DFT results

tetragonal Fe3YCa2O8 [#123] | r²SCAN | calculated k-mesh bandgap (can be wider than the actual bandgap, values under 0.1 eV given as 0) 1.28 eV